compound, space group, system, theory, remark, result
Cd5HgSe6, P31m, "Au substituting for Cd (site 2 of 2), 1 in 15", hybrid DFT (HSE06), doubtful, net spin moment of the cell 0.992 μB
Zn₂Hg₂CdTe₅ (100), C2, 5.0 Å film, DFT (PBEsol), -, electron affinity 3.28 eV
CdRb₂F₄ (001), I4/mmm, 20.7 Å film, LDA (VWN), doubtful: it includes the strain energy of another functional's geometry, surface energy 0.26 J/m2
CuCo₃Nb₂, R3̄m, "neutral Cu vacancy, 24-atom cell", HISS, -, spin polarisation near the Fermi level 19.34 %; largest spin moment on one atom 2.078 μB